| Crystal | System | Method | Remark | Result |
|---|---|---|---|---|
| a-In–Ga–Zn–O with cation ratio In:Ga:Zn = 10:1:1 | metal with a share of the trapped electrons at an O vacancy holding one H (charge -1; with two electrons trapped on metals) | LAK ΔSCF on r2SCAN geometries | not checked against measurements; a learned potential made the glass; without the cell's charged background, about 0.2 eV higher per unit of positive charge; most sites may ionize in a larger cell; some sites aren't minima in HSE06; some sites include a lasting rearrangement of the glass; most sites are probably less stable than at charge +1 | average In 3d binding energy shift of the 6 In atoms coordinated by 3 O, with respect to the In average in the defect-free film -0.38 eV; site-averaged indium 3d core-electron binding energy shift (ΔCEBE) for the 4 sites bonded to 3 oxygen and 1 hydrogen atoms, relative to the indium mean in the defect-free film -0.26 eV; average In 3d binding energy shift of the 20 In atoms coordinated by 4 O, with respect to the In average in the defect-free film -0.40 eV |
| NH2/NH-terminated β-Si3N4(0001) (6.0 NH2 nm⁻², 6.0 NH nm⁻²) | loss peak (mostly the scissor of NH2 bonded to Si) in the infrared difference spectrum (after less before, reacting groups only, field normal to the surface, 20 cm-1 line width) of the step N-HfCl(NH2)2* + NH3 → N-Hf(NH2)3* + HCl (earlier: HfCl4 binds at N-H and loses Cl as HCl, then NH3 replaces the grafted group's Cl with NH2, releasing HCl (twice)), 1.5 nm² cell | r2SCAN+rVV10 | such values missed their lab check in r2SCAN+rVV10; the product may have lower forms | band position (harmonic approximation) 1602 1/cm |
| solution-phase Si-Si bond oxidation of Si(SiH3)(OH)2-SiH3 (Si cluster model, oxidizer: H2O2, solvent: water) | 1 further explicit water, etchant at 1 mol/L, multistep oxidation | ωB97M-V/SMD//B3LYP-D4 | this method missed its lab check; the change with temperature is unreliable | ΔG‡(80 °C, largest rise from reactants or any earlier minimum) 116.7 kJ mol⁻¹; common logarithm of the transition-state theory (TST) rate per bond per second in 1 molar etchant at 80 °C -4.4 |
| MoH2Cp2 adsorbed on Mo(110) precovered with 10.3 CO per nm² | 1.75 nm² cell | rev-vdW-DF2 | an adsorbate's ring lies on the surface, and has nearly left its metal; an adsorbed state may be short-lived | Bader charge on the adsorbate (net) -0.31 e; change in work function due to adsorption -0.92 eV; maximum harmonic vibrational wavenumber of the adsorbate 3201 1/cm |
| a-In–Ga–Zn–O with cation ratio In:Ga:Zn = 2:3:1 | In atom (neighbours O at 2.08, 2.14, 2.16, 2.21, 2.41 and 2.43 Å; nearest metal Ga at 3.08 Å; 5.07 Å from the defect) at an O vacancy with one H 3.4 Å away (charge 0; as H on metal; the missing O was bonded to 2 In and 2 Ga; the metals nearest to the vacant site are In at 2.2 Å, In at 2.3 Å, Zn at 2.4 Å, In at 2.7 Å and Ga at 3.2 Å) | r2SCAN | a learned potential made the glass; this form is never the stable one in HSE06 | integrated s spin density within the atom's PAW sphere 0.003 electrons; p-orbital spin population in the atom's PAW sphere 0.001 electrons; nd↑ − nd↓ in the atom's PAW sphere 0.000 electrons |
| gas-phase reaction Hf(CH3)2Cp2 + Si(OH)3(Si(OH)3) → Hf(Si(OH)3)(CH3)2Cp + Si(OH)3(cyclo[CHCHCHCHCH]) | second reactant: a molecular model of an oxygen vacancy, which is an Si-Si bond; surface modeled: silica | PW6B95-D3(BJ)//ωB97X-D3(BJ) | not checked against measurements; the new group bends back onto the metal, which a surface may not allow | enthalpy of reaction at 298 K 165.6 kJ mol⁻¹ |
| Zr-doped 2H-MoSe2 (P63/mmc) with 4.17% of Mo sites substituted (6.7×10²⁰ cm⁻³) | bulk layered crystal, periodic array of neutral dopants, at the undoped r2SCAN+rVV10 lattice, no spin-orbit coupling | LAK on r2SCAN+rVV10 geometries | not checked against measurements | VBM shift upon doping, with host-core alignment 0.121 eV; remaining spectral weight at the top of the valence band 86 %; zirconium character of the valence band edge 3.2 %; doping-induced conduction band edge shift (aligned at the host cores) 0.043 eV; spectral weight PKm(k) of the conduction band edge state 95 %; CBM weight on Zr 0.3 % |
| zero-bias junction of FE Hf0.5Zr0.5O2(001) (Pca2_1) with O-terminated RuO2(100) on both sides | 10 cation planes thick, ordered alloy, rutile RuO2 strained to fit the film, abrupt single-domain model, polarization counted from cubic fluorite | RPBE on r2SCAN+rVV10 geometries | not checked against measurements; sensitive to spin | out-of-plane electric field in the film (negative when opposite to the polarization) -6.5 MV/cm |
| bare rutile TiO2(110) | ordered monolayer of the amine C4H11N (R-NH2 → RNH2*, R = butyl) | BEEF-vdW on rev-vdW-DF2 geometries | not checked against measurements; sensitive to the slab's thickness; a small difference, which magnifies errors; at one density or more, not every molecule is bonded to the surface | grafting energy per additional molecule between grafting densities of 3.49 and 5.23 nm⁻² (negative = favourable) -0.9 eV |
| a-In–Ga–Zn–O with cation ratio In:Ga:Zn = 1:4:1 | In atom (with a share of the trapped electrons; neighbours O at 2.03, 2.13 and 2.16 Å; nearest metal Ga at 2.59 Å; 4.21 Å from the defect) at interstitial H (charge -1; as a hydroxyl; nearest metals Ga at 2.5 Å, Zn at 2.5 Å, Ga at 2.5 Å, Ga at 2.5 Å and Ga at 2.7 Å) | r2SCAN ΔSCF | not checked against measurements; a learned potential made the glass; metals trap two of the electrons, and in HSE06 such forms are almost never as stable as charge +1; includes a lasting rearrangement of the glass; without the cell's charged background, about 0.2 eV higher per unit of positive charge | In 3d binding energy relative to the average for indium in the defect-free film -0.18 eV |
| initially bare Co(0001), after adsorbing 6.3 H per nm² | 0.63 nm² cell | r2SCAN+rVV10 | from a provisional projection | mean H-Co ICOHP (added H bonded to 3 Co, in an hcp hollow) -1.41 eV; mean H-Co bond order ICOBI (added H bonded to 3 Co, in an hcp hollow) 0.20 |
| gas-phase protolysis Al(CH3CH(CH3)O)(CH3)2 + HBr → Al(CH3)2Br + CH3CH(CH3)OH | - | PBE0-D3(BJ)//ωB97X-D3(BJ) | - | enthalpy of reaction at 298 K -32.8 kJ mol⁻¹ |